DFT results

[MACE-MPA-0 (machine-learned potential)] Br2 Cl4 Cs1 K1 Mn1 (space group I-4m2, tetragonal): volume = 31.7 Å³/atom
[PET-OMAD-S (machine-learned potential)] Bi1 Pd2 Sr1 (space group Pna21, orthorhombic): volume = 23.0 Å³/atom
[rVV10] Pt1 S2 Se2 Te1 (space group P1, triclinic): volume = 23.6 Å³/atom
[HISS] Si1 Sn3 Y2 (space group C2221, orthorhombic): volume = 25.9 Å³/atom
[SevenNet-0 (machine-learned potential)] Ag1 Au4 In4 Pd3 (space group P3m1, trigonal): volume = 18.6 Å³/atom
[GGA-PBEsol] Cs2CoS2F (space group P-3m1): volume = 21.1 Å³/atom
[DFT-LDA] KScTe4 (space group P4/nbm): volume = 30.3 Å³/atom
[PET-OMat-S (machine-learned potential)] PdAu3In2 (space group C2/m): volume = 19.3 Å³/atom
[r²SCAN] Cd2Hg2STe3 (space group Cm): volume = 32.8 Å³/atom
[rVV10] CrTe2I (space group C2/m): volume = 31.7 Å³/atom
[MACE-MPA-0 (machine-learned potential)] Ga2 N5 Sc3 (space group Immm, orthorhombic): volume = 10.9 Å³/atom
[r²SCAN] Co1 Mn8 (space group I4/mmm, tetragonal) (remark: not the ground state; doubtful): volume = 10.4 Å³/atom